HSE06 predicts that AlCd$_{2}$AgTe$_{4}$ [I$\bar{4}$2m] (-1.5% (001) biaxial strain) has a calculated VBM–CBM gap of 1.84 eV.

HSE06 predicts that MoHfB$_{4}$ [Immm] has a V/N of 9.2 Å3/atom.

PBEsol predicts that GaZnPt [P$\bar{6}$2m] has a calculated VBM–CBM gap of 0.00 eV.

PET-MAD-S 1.6 (machine-learned potential) predicts that Hg$_{2}$CdMg$_{2}$Te$_{5}$ [R3m] has a Voigt–Reuss–Hill shear modulus of 11.79 GPa, a VRH-averaged elastic modulus E of 32.02 GPa, an elastic constant C$_{11}$ of 54.50 GPa, an elastic constant C$_{12}$ of 32.00 GPa, an elastic constant C$_{13}$ of 25.24 GPa and an elastic constant C$_{33}$ of 62.62 GPa.